At the HSEsol level, monoclinic NaHSn$_{2}$O$_{5}$ [Cm] (constrained to the NaHZr$_{2}$O$_{5}$ lattice) shows a calculated smallest direct gap of 1.440 eV.
According to HSE06, Rb4TiSe4 [P-43m] has a calculated band gap of 3.21 eV.
At the PBEsol+D3 level, ilmenite CdSnO3 [R-3] (-0.5% biaxial strain in the (0001) plane) shows a hole mass (harmonic mean over directions) of 2.179 m_e, an energy relative to the unstrained cell of 0.595 meV/atom and a mean in-plane stress, positive in tension of -1.456 GPa.
According to LDA, TiZr2N3 [P-3m1] has a volume of 10.8 Å³/atom.
According to PBE, orthorhombic Ta$_{2}$O$_{5}$ [Pmm2] ((001) in-plane biaxial strain of -1%) has an energy relative to the unstrained cell of 3.065 meV/atom and a mean in-plane stress, positive in tension of -3.593 GPa.
According to HSE06, wurtzite BeO [P63mc] (+0.8% biaxial strain in the (10-10) plane) has a calculated smallest direct gap of 9.361 eV. As measured, unstrained BeO (P63mc) has a band gap of 10.6 eV.
According to PBE, cubic RuCoCuAl [F$\bar{4}$3m] has a density of states within about 0.2 eV of the Fermi level of 1.193 states/eV per atom, a mean Fermi velocity of 2.621 10⁵ m/s, a spin polarisation near the Fermi level of -48.85 % and a largest spin moment on one atom of 1.113 μB.
At the PBEsol level, orthorhombic ZrVSiGe [Pmm2] (pressurized to 10 GPa) shows a density of states within about 0.2 eV of the Fermi level of 0.517 states/eV per atom.
At the WC level, SnSi3O8 [Fmm2] (at 1 GPa) shows an electron effective mass of 2.57 m_e.
According to r2SCAN+rVV10, hexagonal TaTe$_{2}$ [P6$_{3}$/mmc] has a lowest optical phonon at the zone centre (negative if imaginary) of 20.85 cm⁻¹.
According to r2SCAN, monoclinic YLuSc$_{8}$Ga$_{2}$N$_{12}$ [C2/m] has a hole mass (harmonic mean over directions) of 0.355 m_e.
At the PBE level, tetragonal Ba$_{2}$PbHf$_{3}$O$_{9}$ [P4/mmm] shows a formation energy of -3.03 eV/atom.